Computed values

- Zr5Ni2Pt [I4/mcm]: r²SCAN reflectance (450 nm) 51 %, reflectance (550 nm) 55 %, reflectance (633 nm) 59 %, reflectance (650 nm) 59 %
- Hg2GaBr [P21/m]: r2SCAN+rVV10 reflectance (450 nm) 49 %, reflectance (550 nm) 54 %, reflectance (633 nm) 49 %, reflectance (650 nm) 47 %
- MoCr$_{2}$Ge [P4$_{2}$/mmc]: r²SCAN reflectance (450 nm) 53 %, reflectance (550 nm) 55 %, reflectance (633 nm) 56 %, reflectance (650 nm) 56 %
- Hf4Pd15Au [P4/mmm]: r²SCAN reflectance (450 nm) 62 %, reflectance (550 nm) 60 %, reflectance (633 nm) 54 %, reflectance (650 nm) 53 %
- MgRhIn$_{5}$ [P4/mmm]: r²SCAN reflectance (450 nm) 72 %, reflectance (550 nm) 73 %, reflectance (633 nm) 74 %, reflectance (650 nm) 75 %
- Ni$_{9}$S$_{8}$ [Fm$\bar{3}$m]: r²SCAN reflectance (450 nm) 55 %, reflectance (550 nm) 58 %, reflectance (633 nm) 52 %, reflectance (650 nm) 52 %
- BaRu2Ga2B [P4/mmm]: r²SCAN reflectance (450 nm) 42 %, reflectance (550 nm) 38 %, reflectance (633 nm) 43 %, reflectance (650 nm) 43 %
- La$_{2}$YAl$_{2}$ [Immm]: r²SCAN reflectance (450 nm) 55 %, reflectance (550 nm) 56 %, reflectance (633 nm) 57 %, reflectance (650 nm) 58 %
- SrPt$_{3}$Al$_{9}$ [R32]: r²SCAN reflectance (450 nm) 45 %, reflectance (550 nm) 43 %, reflectance (633 nm) 44 %, reflectance (650 nm) 44 %
- LaMg$_{2}$Au$_{2}$Zn$_{2}$ [R$\bar{3}$m]: r²SCAN reflectance (450 nm) 48 %, reflectance (550 nm) 52 %, reflectance (633 nm) 58 %, reflectance (650 nm) 59 %
- Fe$_{7}$Ni$_{2}$ [P$\bar{3}$m1]: r²SCAN reflectance (450 nm) 54 %, reflectance (550 nm) 59 %, reflectance (633 nm) 62 %, reflectance (650 nm) 63 %
- TiRh2Ir [P4/mmm]: r²SCAN reflectance (450 nm) 69 %, reflectance (550 nm) 66 %, reflectance (633 nm) 63 %, reflectance (650 nm) 63 %
- Mg3IrIn3 [P63/mmc]: r²SCAN reflectance (450 nm) 63 %, reflectance (550 nm) 62 %, reflectance (633 nm) 65 %, reflectance (650 nm) 65 %
- BaNiZn$_{11}$ [C2/m]: r²SCAN reflectance (450 nm) 70 %, reflectance (550 nm) 69 %, reflectance (633 nm) 68 %, reflectance (650 nm) 67 %
- Zr$_{3}$Pd [Pm$\bar{3}$n]: r²SCAN reflectance (450 nm) 61 %, reflectance (550 nm) 71 %, reflectance (633 nm) 66 %, reflectance (650 nm) 67 %
- ZrIn3 [I4/mmm]: r²SCAN reflectance (450 nm) 61 %, reflectance (550 nm) 61 %, reflectance (633 nm) 60 %, reflectance (650 nm) 60 %